Simulation summary

Q: What does RPBE give for the O interstitial at the coincidence-lattice interface between NiAl(110) and Ru(0001) (solute coverage 1 atom per 0.93 nm², 8:15 coincidence cell, 30° rotation, Ru strained -0.2% and -2.2%) (remark: not checked against measurements; an idealized interface, with no sites tried inside the Ru)?
A: The segregation energy from an interstitial site in bulk NiAl (negative if bound) (most stable site) is -0.64 eV.

Task: estimate the DFT-PBEsol result for interstitial H at the Σ7 (321)[-111] symmetric tilt grain boundary in CsCl-type NiAl (area per solute atom of 0.92 nm²) (remark: not checked against measurements).
Answer: segregation energy from an interstitial site in bulk NiAl (negative if bound) (most stable site) -0.51 eV